Calculated properties

EV93 run on NaHSe (C2, No. 5) (remark: doubtful) finished: hole mass (harmonic mean over directions) = 1.594 m_e
PET-MAD-S 1.6 (machine-learned potential) run on Zn2STe (R3m) finished: energy of formation = -0.73 eV per atom
MACE-MPA-0 (machine-learned potential) run on Mo2IrNi (Pmmm) finished: volume = 14.0 Å³ per atom
hybrid DFT (HSE06) run on Sc2Ag3 (I4/mmm, No. 139), at 5 GPa finished: lowest optical phonon at the zone centre (negative if imaginary) = 100.5 cm⁻¹